Task: estimate the r2SCAN+rVV10 result for a surface O atom (bonded to 2 Si; 2.9 Å below the surface's top heavy atom; one of 8 alike) of α-cristobalite SiO2(101) with 4.9 single silanols per nm².
Answer: distance from O to its nearest bonded Si neighbour 1.62 Å and O-Si bond length (max) 1.63 Å

Task: estimate the r2SCAN+rVV10 result for an O atom (bonded to 2 Si of the surface; one of 2 alike) of reacted O2 (split into 2 × O (on Si)) on bare CoSi2(111), ending in a Si-Co-Si trilayer (coverage 0.91 per nm²) (remark: other products may be lower).
Answer: length of the shortest bond from oxygen to surface silicon 1.67 Å, d_max(O–Si) to the surface 1.68 Å and vertical distance above the highest heavy atom of the adsorbate-free surface -0.3 Å